r2SCAN+rVV10 run on K2LiHoCl6 in P21/c finished: nearest neighbours (Li–Cl) = 2.54 Å, nearest neighbours (Ho–Cl) = 2.60 Å, nearest neighbours (K–Cl) = 3.12 Å
r2SCAN+rVV10 run on Sr2CeThAs4 in P2/m finished: nearest neighbours (Ce–As) = 2.95 Å, nearest neighbours (Th–As) = 2.98 Å, nearest neighbours (Sr–As) = 3.16 Å
DFT (r2SCAN) run on epsilon-Ag2V4O11 in C2/m finished: nearest neighbours (V–O) = 1.60 Å, nearest neighbours (Ag–O) = 2.31 Å
DFT (r2SCAN) run on MgRh3Ga2 in P6/mmm finished: nearest neighbours (Rh–Ga) = 2.47 Å, nearest neighbours (Mg–Ga) = 3.17 Å
DFT (r2SCAN) run on NaPtIO6 in P-31c finished: nearest neighbours (I–O) = 1.91 Å, nearest neighbours (Pt–O) = 2.01 Å, nearest neighbours (Na–O) = 2.40 Å
r2SCAN+rVV10 run on BaZr3Se6 in P21/m finished: nearest neighbours (Zr–Se) = 2.63 Å, nearest neighbours (Ba–Se) = 3.25 Å
DFT (r2SCAN) run on TmMn2 in P63/mmc finished: nearest neighbours (Mn–Mn) = 2.71 Å, nearest neighbours (Tm–Mn) = 3.20 Å
DFT (r2SCAN) run on NiPd3Ga4 in R3 finished: nearest neighbours (Ni–Ga) = 2.42 Å, nearest neighbours (Pd–Ga) = 2.51 Å
DFT (r2SCAN) run on Sc2Pt2Ga3Al in Cm finished: nearest neighbours (Pt–Al) = 2.51 Å, nearest neighbours (Pt–Ga) = 2.54 Å, nearest neighbours (Sc–Pt) = 2.76 Å
DFT (r2SCAN) run on Rb3AgGe4 in Pmmn finished: nearest neighbours (Ge–Ge) = 2.54 Å, nearest neighbours (Ag–Ge) = 2.65 Å, nearest neighbours (Rb–Ag) = 3.41 Å
r2SCAN+rVV10 run on Tl2HgHfCl6 in R3 finished: nearest neighbours (Hf–Cl) = 2.45 Å, nearest neighbours (Tl–Cl) = 3.15 Å, nearest neighbours (Tl–Hg) = 3.46 Å
r2SCAN+rVV10 run on Cs3La2Br9 in R-3c finished: nearest neighbours (La–Br) = 2.84 Å, nearest neighbours (Cs–Br) = 3.76 Å
DFT (r2SCAN) run on Hf4N3S in P63/mmc finished: nearest neighbours (Hf–N) = 2.23 Å, nearest neighbours (Hf–S) = 2.61 Å
DFT (r2SCAN) run on Sc6Fe2Ir in Immm finished: nearest neighbours (Fe–Fe) = 2.12 Å, nearest neighbours (Sc–Fe) = 2.61 Å, nearest neighbours (Sc–Ir) = 2.66 Å
DFT (r2SCAN) run on CaLaAuSi3 in Fmmm finished: nearest neighbours (Si–Si) = 2.34 Å, nearest neighbours (Au–Si) = 2.42 Å, nearest neighbours (Ca–Si) = 3.22 Å, nearest neighbours (La–Si) = 3.27 Å
DFT (r2SCAN) run on Ti6FeRu in I4/mmm finished: nearest neighbours (Ti–Fe) = 2.61 Å, nearest neighbours (Ti–Ru) = 2.61 Å, nearest neighbours (Ti–Ti) = 2.83 Å
DFT (r2SCAN) run on TiPtZn in P-3m1 finished: nearest neighbours (Ti–Pt) = 2.57 Å, nearest neighbours (Zn–Zn) = 2.70 Å
DFT (r2SCAN) run on La8Rh5Pd in I-4 finished: nearest neighbours (La–Rh) = 2.80 Å, nearest neighbours (La–Pd) = 2.93 Å
DFT (r2SCAN) run on AcPd4H6 in P1 finished: nearest neighbours (Pd–H) = 1.74 Å, nearest neighbours (Ac–H) = 2.63 Å
DFT (r2SCAN) run on HoGa2 in P6/mmm finished: nearest neighbours (Ga–Ga) = 2.40 Å, nearest neighbours (Ho–Ga) = 3.15 Å
r2SCAN+rVV10 run on Rb2NaSrCl5 in Cmc21 finished: nearest neighbours (Na–Cl) = 2.60 Å, nearest neighbours (Sr–Cl) = 2.86 Å, nearest neighbours (Rb–Cl) = 3.19 Å
DFT (r2SCAN) run on Zr5Ir3 in P63/mcm finished: nearest neighbours (Zr–Zr) = 2.76 Å, nearest neighbours (Zr–Ir) = 2.79 Å
r2SCAN+rVV10 run on Rb4BiNp3S8 in R-3m finished: nearest neighbours (Np–S) = 2.84 Å, nearest neighbours (Bi–S) = 2.86 Å, nearest neighbours (Rb–S) = 3.30 Å
r2SCAN+rVV10 run on Ba2OTe in Cmcm finished: nearest neighbours (Ba–O) = 2.56 Å, nearest neighbours (Ba–Te) = 3.55 Å